First-principles data

| Compound | System | Theory | Remark | Reaction energy of the ligand's uptake [eV] |
|---|---|---|---|---|
| fluorinated α-Al2O3(0001), with 15.3 F per nm² | reaction Al(CH3)* + F* + CH4(g) → Al(CH3)2* + HF(g) at a top Al atom (originally bonded to 3 O and 3 F), 1.37 nm² cell | HSE06-D3(BJ)//r2SCAN+rVV10 | not checked against measurements | 3.06 |
| amorphous HfO2 with 6.7 F/nm² | reaction HfI3* + F* + HI(g) → HfI4* + HF(g) at a top Hf atom (originally bonded to 5 F and 1 O), periodic surface cell, 1.19 nm² in area | r2SCAN+rVV10 | not checked against measurements; a state may be metastable; one patch of a glass that a learned potential made; the surface is metastable, as it has a lower form | 0.33 |
| fluorinated wurtzite ZnO(10-10), with 11.9 F per nm² | reaction Zn* + PEt3(g) → Zn(PEt3)* at a top Zn atom (originally bonded to 4 F and 1 O), 1.34 nm² cell | r2SCAN+rVV10 | not checked against measurements; a state may be metastable; the surface is metastable, as it has a lower form | -1.81 |
| NiCl2(10-14) facet | reaction Ni(OCH3)* + Cl* + CH3OH(g) → Ni(OCH3)2* + HCl(g) at a top Ni atom (originally bonded to 5 Cl), periodic surface cell, 1.44 nm² in area | HSE06-D3(BJ)//r2SCAN+rVV10 | not checked against measurements | 0.59 |
| InF3(01-12) facet | reaction In(HCOO)* + F* + HCOOH(g) → In(HCOO)2* + HF(g) at a top In atom (originally bonded to 6 F), periodic surface cell, 1.17 nm² in area | rev-vdW-DF2//r2SCAN+rVV10 | not checked against measurements; a state may be metastable | -0.10 |
| fluorinated monoclinic HfO2(-111), with 18.3 F per nm² | reaction Hf(OCH3)* + F* + CH3OH(g) → Hf(OCH3)2* + HF(g) at a top Hf atom (originally bonded to already come out onto the surface, 6.3 Å from its site, and has 6 F), in a rebuilt form of the surface, 1.31 nm² cell | rev-vdW-DF2//r2SCAN+rVV10 | not checked against measurements; includes a rearrangement of the surface; the surface has many rebuilt forms, and lower ones may exist; the surface is metastable, as it has a lower form | 0.20 |
| HfF4(100) facet | reaction Hf* + F* + Htfac(g) → Hf(tfac)* + HF(g) (tfac = trifluoroacetylacetonate) at a top Hf atom (originally bonded to 6 F), periodic surface cell, 1.52 nm² in area | r2SCAN+rVV10 | not checked against measurements | -1.00 |
| beta-ZrF4 (100) | reaction Zr* + pyridine(g) → Zr(py)* (py = pyridine) at a top Zr atom (originally bonded to 6 F), periodic surface cell, 1.54 nm² in area | r2SCAN+rVV10 | not checked against measurements | -1.79 |
| glassy AlF3 | reaction Al* + F* + HI(g) → AlI* + HF(g) at a top Al atom (originally bonded to 5 F), periodic surface cell, 1.39 nm² in area | HSE06-D3(BJ)//r2SCAN+rVV10 | not checked against measurements; one site of one small amorphous model | 0.33 |
| glassy AlOF | reaction AlI2* + F* + SiI4(g) → AlI3* + SiFI3(g) at a top Al atom (originally bonded to 4 F and 2 O), on a reconstructed surface, cell area 1.39 nm² | rev-vdW-DF2//r2SCAN+rVV10 | not checked against measurements; a state may be metastable; one site of one small amorphous model | 1.01 |
| fluorinated (-111) surface of monoclinic ZrO2 with 18.0 F atoms per nm² | reaction Zr* + F* + HBr(g) → ZrBr* + HF(g) at a top Zr atom (originally bonded to already come out onto the surface, 6.4 Å from its site, and has 6 F), on a reconstructed surface, cell area 1.33 nm² | rev-vdW-DF2//r2SCAN+rVV10 | not checked against measurements; a state may be metastable; the surface has many rebuilt forms, and lower ones may exist; the surface is metastable, as it has a lower form | 0.26 |
| (0001) surface of ruthenium with one adatom | reaction Ru(HCOO)* + HCOOH(g) → Ru(HCOO)2* + 0.5 H2(g) at the added Ru atom (originally bonded to 3 Ru), periodic surface cell, 1.57 nm² in area | rev-vdW-DF2//r2SCAN+rVV10 | not checked against measurements; its electronic state is in doubt | -1.06 |
| (0001) surface of cobalt with one adatom | reaction CoCl2* + TMEDA(g) → CoCl2(TMEDA)* (TMEDA = tetramethylethylenediamine) at the added Co atom (originally bonded to 3 Co), periodic surface cell, 1.31 nm² in area | r2SCAN+rVV10 | not checked against measurements; a ligand lies nearer to the terrace than to the adatom; a state may be metastable | -2.54 |
| β-ZrF4(100) with one extra ZrF4 unit | reaction Zr(NH3)* + NH3(g) → Zr(NH3)2* at the added Zr atom (originally bonded to 6 F), periodic surface cell, 1.54 nm² in area | rev-vdW-DF2//r2SCAN+rVV10 | not checked against measurements | -1.37 |
| clean bixbyite In2O3(111) | reaction In(OiPr)* + iPrOH(g) → In(OiPr)2* + H* (on O) at a top In atom (originally bonded to 5 O), periodic surface cell, 1.78 nm² in area | r2SCAN+rVV10 | not checked against measurements; a state may be metastable | -1.93 |
| GaF3(01-12) with one added GaF3 unit | reaction GaCl2* + F* + HCl(g) → GaCl3* + HF(g) at the added Ga atom (originally bonded to 6 F), 2.01 nm² cell | ωB97M-V//r2SCAN+rVV10 | not checked against measurements | -0.04 |
| ScF3(100) at its fivefold site | reaction Sc(HCOO)* + F* + HCOOH(g) → Sc(HCOO)2* + HF(g) at a top Sc atom (originally bonded to 5 F), 1.62 nm² cell | ωB97M-V//r2SCAN+rVV10 | not checked against measurements; a state may be metastable | -0.20 |
| MgO (100) surface, no adsorbates | reaction MgCl2(NH3)* + NH3(g) → MgCl2(NH3)2* at a top Mg atom (originally bonded to 5 O), periodic surface cell, 1.41 nm² in area | ωB97M-V//r2SCAN+rVV10 | not checked against measurements; a state may be metastable | -0.65 |